First-principles data

Rb₂LiLuF₆ (space group Fm3̄m, no. 225) / HSE06 / atomic volume 15.7 Å3/atom
Li₄PbS₃ (space group R3̄m, no. 166) / r2SCAN / magnetic moment 0.00 μ_B/atom